- perovskite (BaZrO3)_8 cell with Ga occupying 1 and Nb occupying 1 of the Zr positions, minimum-energy arrangement found, unstressed, SG C2/m, axes of the pseudocubic cell labeled a ≤ b ≤ c, single domain, T = 0 K, fixed strain: r²SCAN+rVV10 with PBEsol's Born charges and ε∞ (remark: this method missed its lab check; its symmetry isn't settled; its force constants are noisier than usual) mean static relative permittivity 58.5, static dielectric constant ε_0 in the a direction 54.5, static ε_r along b 54.5, c-axis static κ 66.6
- ZrO2 in the tetragonal P42/nmc structure with Al replacing 12.5% of the cations, charge-balanced by vacancies on 3.12% of the O sites, polar-phase (001) in-plane lattice, ε_∥ = 0%, this phase in its lowest-energy epitaxial orientation, single quasirandom Zr28Al4O62 supercell: r²SCAN+rVV10 (remark: this method missed its lab check; the tetragonal cell is distorted, and is tetragonal only on average) ε_r^S (static, mean) 27.5, static permittivity normal to the film at fixed strain, with its fourfold axis in the film's plane 31.2, lowest eigenvalue of the clamped static dielectric tensor 21.4, median principal value of the static relative permittivity tensor, constant strain 28.4, largest principal static dielectric constant at fixed strain 32.6
- perovskite SrHfO3:(La,K) with 1 La and 1 K on the Sr sublattice, 8 formula units, most stable configuration found, fully relaxed, Pm symmetry, pseudocubic a ≤ b ≤ c, clamped single-domain values at 0 K: GGA-PBEsol (remark: the same calculation in r2SCAN+rVV10 missed its lab check) mean static relative permittivity 29.6, static dielectric constant ε_0 in the a direction 29.9, static ε_r along b 31.2, c-axis static κ 27.6
- ZrO2 (polar orthorhombic Pca2₁) doped with Na on 6.25% of the cation sublattice and charge-balanced by vacancies on 4.69% of O sites, fully relaxed Zr30Na2O61 supercell, one special quasi-random structure: DFT-LDA ε_r^S (static, mean) 25.9, ε_a at fixed strain (static, long axis) 21.8, static dielectric tensor component ε_22 at constant strain 25.3, static relative permittivity ε_r along the polar c-axis at constant strain 30.4